Simulation summary

Within HSE06+D3(BJ), a 2D sheet of monoclinic ordered MoS1.2Se0.8 in #8 (1 monolayer) is found to have an ionization energy of 6.07 eV.
A sheet of Ti2Sn3S4Se6 in Cm (1 layer) was studied in r²SCAN+D3(BJ) (remark: doubtful), where its ionization energy equals 6.12 eV.
The (010) face of monoclinic HgNaSe in #12 (thickness t = 10.7 Å) was studied in PBEsol, where its ionization energy equals 4.82 eV.
The (100) face of orthorhombic AgSbS in #62 (thickness t = 6.2 Å) was studied in LDA, where its ionization energy equals 4.93 eV.
A (001)-cut slab of titanium diselenide (approximately 8 Å thick, with S on the outermost Se sites) was studied in HSE06, where its ionization energy equals 5.92 eV.
A sheet of Mn2SnS6 in C2/m (2 layers) was studied in r²SCAN+rVV10, where its ionization energy equals 6.45 eV.
The (100) face of monoclinic HgCd5Te6 in #5 (thickness t = 13.8 Å) was studied in HSE06, where its ionization energy equals 5.62 eV.
The (11-20) face of rhombohedral TlLaSSe in #160 (thickness t = 8.6 Å) was studied in PBEsol, where its ionization energy equals 4.35 eV.
Within LDA, the (110) surface of InAlAsSb in Pmn21 (11.2 Å film) is found to have an ionization energy of 5.04 eV.
The (100) face of tetragonal MgRb2Cl2Br2 in #139 (thickness t = 5.0 Å) was studied in HSEsol, where its ionization energy equals 6.83 eV.
Within r²SCAN+D3(BJ), the (11-20) surface of Ca2MgO3 in P-3m1 (6.5 Å film) is found to have an ionization energy of 4.06 eV.
A 2D sheet of triclinic antimony trisulfide in #2 (2 ML) was studied in r²SCAN+D3(BJ), where its ionization energy equals 5.72 eV.